{"compound": "beta-ZrSi", "space_group": "Cmcm", "system": "(001) surface", "method": "r2SCAN meta-GGA", "workfunction [eV]": 3.5}
{"compound": "CaInN", "space_group": "P4/nmm", "system": "(110) facet", "method": "r2SCAN meta-GGA", "workfunction [eV]": 3.5}
{"compound": "MoCrB₂", "space_group": "I4₁md", "system": "(110) facet, no spin", "method": "DFT-LDA", "workfunction [eV]": 5.1}
{"compound": "LiTaAl₂", "space_group": "P4/mmm", "system": "(211) facet", "method": "r2SCAN meta-GGA", "workfunction [eV]": 4.0}
{"compound": "CoCuZnGa", "space_group": "F4̄3m", "system": "(110) facet", "method": "r2SCAN meta-GGA", "workfunction [eV]": 4.8}
{"compound": "CoTe", "space_group": "P63/mmc", "system": "(11-22) surface", "method": "r2SCAN meta-GGA", "workfunction [eV]": 4.7}
{"compound": "PdCu₂Be₃", "space_group": "P3̄m1", "system": "(101̄1) facet", "method": "r2SCAN meta-GGA", "workfunction [eV]": 4.7}
{"compound": "La2Th", "space_group": "I4/mmm", "system": "(001) surface", "method": "r2SCAN+rVV10", "workfunction [eV]": 3.0}
{"compound": "Mo₅N₆", "space_group": "P6₃/mcm", "system": "(101̄3) facet", "method": "r2SCAN meta-GGA", "workfunction [eV]": 4.1}
{"compound": "Mo₅Al₁₃", "space_group": "C2/m", "system": "(313̄) facet", "method": "r2SCAN meta-GGA", "workfunction [eV]": 4.6}
{"compound": "Nb2VS4", "space_group": "Pnnm", "system": "(100) surface", "method": "r2SCAN meta-GGA", "workfunction [eV]": 4.1}
{"compound": "Zr₄TlC₂", "space_group": "P6₃/mmc", "system": "(0001) facet", "method": "r2SCAN meta-GGA", "workfunction [eV]": 4.5}